Calculated properties

## CuBC4N4 [P-43m], Mo substituting for Cu, 1 in 4
r2SCAN results
a-axis lattice constant: 5.405 angstrom
avg. dopant–NN distance (4 neighbors): 1.974 angstrom
atomic volume change ΔΩ/Ω0: 1.106 %

## Sc2Rh3Ga [P-3m1], (10-10) surface, 7.6 Å film
vdW-DF2 results
work function Φ: 3.7 eV